* aluminum nitride AlN, Ti_Al–Ge_Al pair, net charge +1, electron spin 1/2, roughly Cs local symmetry: PBEsol on HSE06 geometries net spin on all the Al atoms 0.08 electrons, net spin on all the Ge atoms 0.02 electrons, net spin on all the N atoms 0.12 electrons, net spin on all the Ti atoms 0.78 electrons
* alpha-Al2O3 (space group R-3c), Mg on Al's site next to Zr on Al's site, charge -1, spin 1/2, about C1 symmetry: DFT-HSE06 net spin on all the Al atoms 0.03 electrons, net spin on all the Mg atoms 0.00 electrons, net spin on all the O atoms 0.26 electrons, net spin on all the Zr atoms 0.70 electrons